Calculations on Sc2CuGe (P21/m) with r²SCAN yield a bulk modulus of 94 GPa. Calculations on Cs3MnCl5 (I4/mcm) with r2SCAN+U+rVV10 yield a field gradient Vzz (Mn) of -0.73 ×10²¹ V/m², a field gradient's asymmetry (Mn) of 0.00, a quadrupole coupling size (Mn) of 5.82 MHz and a highest NQR line (Mn) of 1.75 MHz. Calculations on Mg3PtIn (Pmmn) with r²SCAN yield a formation energy of -0.5 eV per atom. With r²SCAN, we obtain for ScNi9Al2 (P4/mmm) a reflectance (450 nm) of 56 %, a reflectance (550 nm) of 66 %, a reflectance (633 nm) of 66 % and a reflectance (650 nm) of 66 %. With r2SCAN+rVV10, we obtain for AgAuIn2Se4 (I-42m) an interband ε2 (0.5 eV) of 3.8, an interband ε2 (0.75 eV) of 3.5, an interband ε2 (1 eV) of 3.4, an interband ε2 (1.25 eV) of 3.5, an interband ε2 (1.5 eV) of 4.3 and an interband ε2 (2 eV) of 5.0. With r²SCAN, we obtain for V12WGe3 (Pmmm) a reflectance (450 nm) of 59 %, a reflectance (550 nm) of 59 %, a reflectance (633 nm) of 61 % and a reflectance (650 nm) of 62 %. Calculations on Fe4Ni3Pt4 (Immm) with r²SCAN yield a states at Fermi level with spin-orbit coupling of 0.71 per eV per atom and a cohesive energy with spin-orbit coupling of 5.00 eV/atom. Calculations on KPuSn2F8 (P-1) with r²SCAN yield an electron effective mass of 29.00 electron masses. Calculations on La2CuFeO6 (R-3) with r2SCAN+U shifted to the HSE06 gap yield a refractive index at long wavelengths of 2.83, an electronic permittivity of 7.99, a refractive index at 589 nm of 4.14, a birefringence at long wavelengths of 0.067, a birefringence at 589 nm of 0.664 and an onset of direct absorption at 1 per μm of 1.86 eV. Calculations on CuAl3 (Pnma) with r²SCAN yield an electrons per atom (filled shells, Cu 3d) of 9.7, a band centre from the Fermi level (filled shells, Cu 3d) of -4.77 eV, an electrons per atom (filled shells, Al 3p) of 2.2 and a band centre from the Fermi level (filled shells, Al 3p) of -4.43 eV. Calculations on NaBaPdH3 (P63/mmc) with r²SCAN yield a bulk over shear modulus of 2.84, a longitudinal sound speed of 3.48 km/s, a transverse sound speed of 1.71 km/s, a mean sound speed of 1.92 km/s, a Debye temperature of 226 K and a minimum lattice thermal conductivity of 0.60 W/(m K). Calculations on CaPtGe3 (I4mm) with r²SCAN yield a plasma frequency of 4.70 eV, a rms Fermi velocity of 7.62 ×10⁵ m/s, a resistivity times mean free path of 18.0 ×10⁻¹⁶ Ω m², a lowest plasma frequency of 4.31 eV, a highest plasma frequency of 4.88 eV and a resistivity times mean free path along best axis of 17.4 ×10⁻¹⁶ Ω m². Calculations on RbTlGeOSeS (C2/m) with r2SCAN+rVV10 shifted to the HSE06 gap yield a refractive index at 589 nm (perpendicular to the ab plane) of 2.29, a refractive index at 589 nm (along b) of 2.36 and a refractive index at 589 nm (along a) of 2.49. With r²SCAN, we obtain for Sc2Zr2Co3 (I213) a formation energy of -0.1 eV per atom. Calculations on K2Mg2TeO6 (C2/m) with r²SCAN yield an electrons per atom (filled shells, O 2p) of 5.2 and a band centre from the valence band top (filled shells, O 2p) of -1.77 eV. With r²SCAN, we obtain for V3Mo3Sn2 (R32) a calculated band gap with spin-orbit coupling of 0.00 eV.